Calculated properties

Ti3SnO8 [No. 21] by LDA => alloy formation enthalpy from the I41/amd parent compounds TiO2 and SnO2 24.02 meV atom⁻¹